Simulation summary

At the r²SCAN+rVV10//rev-vdW-DF2 level, loss of one H from SiHOC(CH3)(CHC(CH3)(O))* to form SiOC(CH3)(CHC(CH3)(O))* and H* on molybdenum (110) (remark: not checked against measurements) shows a ΔE of reaction with adsorbates at infinite separation of -0.17 eV.